Calculated properties

Co2MoSi3(11-20) (#160), t_film = 5.7 Å by HSE06 => electron affinity (EA) 4.47 eV